First-principles data

When C10H12N4O5Te (P1) is calculated with PBEsol+D3, the computed band gap E_g is 2.81 eV. When Ga3Al4P6Sb (R3m) (on the lattice of Ga3Al4P6As) is calculated with HSE06, the computed band gap E_g is 0.31 eV.